First-principles data

SnCaN2 (R-3m)
functional: PBE0@PBE
calculated bandgap energy: 1.9 eV